## HfZrTi$_2$Nb$_2$N$_6$ (C2, no. 5)
LDA results
remark: doubtful: it includes the strain energy of another functional's geometry
mixing enthalpy with respect to Imm2 ZrTiNbN$_3$ and Imm2 HfTiNbN$_3$: 0.187 meV per atom